Calculated properties

With r2SCAN, we obtain for Dy3Ni6Si2 (Im-3m) (remark: 4f moments left out) a magnetization M of 0.00 μ_B/atom.